bare RuAl(110) surface, C atom (in C6H15O3Si; bonded to 2 H, O and C; one of 3 alike) of reacted Si(OEt)4 (split into C6H15O3Si (on Al and Ru) and C2H5O (on Al and Ru)), adsorption density 1.00 nm⁻² by r²SCAN+rVV10 (remark: other products may be lower) → C-H bond distance 1.10 Å, C-O bond distance 1.43 Å, length of the C–C bond 1.51 Å, vertical position with respect to the top non-H surface atom prior to adsorption 3.2 Å
gaseous tetrakis(ethylmethylamido)hafnium (Hf(NEtMe)4), C atom (bonded to 3 H and C; one of 4 alike), free molecule by r²SCAN+rVV10 → C-H bond distance 1.09 Å, length of the C–C bond 1.52 Å